r2SCAN meta-GGA run on extra F atom at the dangling bond of a Si atom bound to three C atoms in the vicinity of the SiO2/4H-SiC(11-20) interface, 0.8 Å into the 4H-SiC from interface 1 (remark: one site in one model; the site was built around H, so may be tight; a lower structure may be missing; not checked against measurements) finished: E_b(F) at constant q = +1 (vs. free F atom, E_b > 0 means bound) = 5.51 eV, E_b(F) at constant q = 0 (vs. free F atom, E_b > 0 means bound) = 6.48 eV, E_bind relative to an isolated F atom (Fermi energy at the 4H-SiC VBM, positive for exothermic binding) = 5.51 eV, E_b vs. free F atom (E_F = E_v + E_g/2 in 4H-SiC, > 0 if bound) = 6.48 eV, energy cost of removing the bound F as a free atom with E_F at the conduction band edge of 4H-SiC = 6.30 eV